Computed values

| crystal | symmetry | system | theory | remark | result | experiment |
|---|---|---|---|---|---|---|
| GaAlCs₂S₄ | C2 | - | DD-r²SCANH | - | calculated minimum direct band gap 5.500 eV | - |
| Sn₃Pb₄Se₂Te₅ | R3m | under biaxial strain of -2.25% in the (0001) plane | DFT-r2SCAN | - | calculated minimum direct band gap 0.512 eV | - |
| Zn₃BeSe₄ | P4̄3m | +3% axial strain along [001] at fixed cross-section | GLLB-SC | - | calculated minimum direct band gap 2.820 eV | - |
| pyrochlore Pt₂Lu₂O₇ | - | - | MVS | - | calculated minimum direct band gap 2.895 eV | - |
| TlKO | C2/m | uniaxial strain ε = -0.8% along [100] | GLLB-SC | - | calculated minimum direct band gap 3.422 eV | - |
| AlB₂N₂P | P3m1 | - | DFT-PBEsol | doubtful: the gap is so narrow that the bands may be crossed or inverted | calculated minimum direct band gap 0.822 eV | - |
| AlGaInScAs₄ | Pm | at 0.5 gigapascals | PBE0 | - | calculated minimum direct band gap 2.067 eV | - |
| Cu2ZnCdGa2S6 | P1 | +2.4% biaxial strain in the (001) plane, other dimensions held | DD-RSH-CAM | - | calculated minimum direct band gap 2.075 eV | - |
| PdGeF₆ | R3̄m | - | DFT-HSE06 | - | calculated minimum direct band gap 3.269 eV | - |
| TiZr₂HfO₈ | C222 | under biaxial strain of +1.5% in the (010) plane | GW (G0W0@r²SCAN) | - | calculated minimum direct band gap 4.731 eV | - |
| Kr | Fm3̄m | - | HSE06+D3 | - | calculated minimum direct band gap 8.651 eV; directionally averaged hole effective mass (harmonic mean) 2.668 m0 | Kr (solid, Fm-3m): band gap = 11.6 eV (single crystal) |
| Hg₂Cd₃S₃Te₂ | I4̄m2 | +2.4% axial strain along [001] at fixed cross-section | DFT-HSE06 | - | calculated minimum direct band gap 0.624 eV; strain energy Es 2.777 meV/atom; longitudinal stress in uniaxial tension (+) or compression (−) 1.429 GPa | - |
| S | Pnnm | under biaxial strain of +2.4% in the (010) plane | HSE06+D3(BJ) | - | calculated minimum direct band gap 3.392 eV | - |
| BeNaKGeI₆ | R3 | - | DFT-PBEsol | - | calculated minimum direct band gap 2.846 eV | - |
| LuHI₂ | P6₃/mmc | in the LaHI₂ lattice | HSE06+D3(BJ) | - | calculated minimum direct band gap 3.498 eV | - |
| AlSeCl | Pmmn | at 2 GPa | r²SCAN+D3(BJ) | - | calculated minimum direct band gap 1.797 eV | - |